DFT results

Boltzmann equation in PET-MAD, on a structure that the potential relaxed and DFT didn't predicts that VO(PO4) [P4/n] (temperature: 300) has a fractional contribution of the wave-like channel to κ<sub>ph</sub> at room temperature from the BTE using a machine-learning potential (MLP) of 3.92 %, a four-phonon scattering fraction for heat-carrying phonons at room temperature (BTE, MLIP) of 8.6 %, a phonon mean free path at 50% cumulative lattice thermal conductivity at room temperature (BTE, machine-learning potential) of 27.3 nm, a κ<sub>lat</sub> (a axis, 300 K, MLIP-BTE) of 10.80 W m⁻¹ K⁻¹, a κ<sub>L</sub> along b at room temperature (BTE, MLIP) of 10.80 W m⁻¹ K⁻¹ and a κ<sub>ph</sub> ∥ c (300 K, BTE, ML potential) of 2.52 W m⁻¹ K⁻¹.

r²SCAN+rVV10 predicts that Ba<sub>6</sub>PdPt<sub>2</sub> [P-3m1, No. 164] has a charge-current spin polarization P<sub>j</sub> (majority spin positive) of 0.00 %, an rms group velocity of electrons at the Fermi energy of 4.55 10⁵ m/s, a lowest intraband plasma frequency over all polarization directions of 2.15 eV, a ρλ product of 41.8 10⁻¹⁶ Ω m², a best-axis resistivity scaling figure of merit ρ<sub>0</sub> × λ of 39.8 10⁻¹⁶ Ω m² and a worst-axis ρλ product of 46.5 10⁻¹⁶ Ω m².

AMSET without the carriers' screening of phonons (r²SCAN's bands fitted to HSE06's, with spin-orbit coupling) gives In2Al2GeTe4 [C2] (temperature: 600, bands: hse06, carriers: electrons, doping: 19) a relative contribution of polar optical phonons to electron scattering in the pure crystal at 600 K of 83 %, an inverse electron lifetime due to polar phonons in the impurity-free crystal at 600 K of 69.0 per ps, an electrical conductivity σ calculated with AMSET for 10¹⁹ cm⁻³ electron doping at 600 K of 74 S/cm and an AMSET thermopower at n = 10¹⁹ cm⁻³ and T = 600 K of -397 uV/K.

a fit to the RPA's screening (on r²SCAN's bands) gives TlSrHfTaO<sub>6</sub> [P4/nmm, No. 129] an inverse screening length of 1.40 Å⁻¹.

r²SCAN+rVV10 gives the (102) facet of BaSrPH [P2<sub>1</sub>/c, No. 14] an E<sub>surf</sub> of 0.61 J/m².

r²SCAN+rVV10 predicts that ZnBeTe<sub>2</sub> [P-4m2, No. 115] has a net magnetization of 0.00 μB per atom.

DFT-HSE06 gives Hf<sub>3</sub>V<sub>4</sub>N<sub>8</sub> [P6<sub>3</sub>/mmc, No. 194] a calculated minimum direct band gap of 0.68 eV.

DFT-r2SCAN gives TaCrB<sub>2</sub> [Amm2, No. 38] a density of 10.77 g/cm^3, an energy relative to competing phases of 80 meV/atom, a cohesive energy (E<sub>coh</sub>) of 6.53 eV per atom and a DOS at E<sub>F</sub> of 0.52 per eV per atom.